DFT results

AuMg2 (space group Pnma), (210) face, MgAu-terminated, with Mg beneath by r2SCAN => tensile surface stress averaged over directions 1.3 N/m
Sr3CaRhO6 (space group R-3c), (11-20) surface, ending in 2 Sr over 2 O by r2SCAN => tensile surface stress averaged over directions 0.4 N/m
B4Mn (space group Pnnm), (101) face, B-terminated, with B and Mn beneath by r2SCAN => tensile surface stress averaged over directions 1.0 N/m
In2TeS4 (space group I4/m), (110) surface, ending in half a plane of Te over S by r2SCAN+rVV10 => tensile surface stress averaged over directions 0.0 N/m
MnS6Te2 (space group C2/m), (10-1) face, terminated by half a plane of S, with half a plane of Te, half a plane of S, half a plane of Mn, half a plane of S, half a plane of Te, half a plane of S and S beneath by r2SCAN+rVV10 => tensile surface stress averaged over directions 0.2 N/m
Gd2O4Zn (space group C2/m), (100) face, O-terminated, with O and Gd beneath by r2SCAN => tensile surface stress averaged over directions 1.6 N/m
Ba3P4Zn2 (space group C2/m), (010) face, Ba3P4Zn2-terminated, with Ba3P4Zn2 beneath by r2SCAN+rVV10 => tensile surface stress averaged over directions 0.4 N/m
FeScSi (space group Pnma), (101) face, ScSi-terminated, with Sc beneath by r2SCAN => tensile surface stress averaged over directions 0.3 N/m